DFT results

HSE06 run on baddeleyite-type hafnium dioxide, Ta-Ba pair (Ta_Hf–Ba_Hf), charge state -2, total spin 1/2, approximate point group C1 finished: net spin on all the Ba atoms = 0.00 electrons, net spin on all the Hf atoms = 0.08 electrons, net spin on all the O atoms = 0.25 electrons, net spin on all the Ta atoms = 0.67 electrons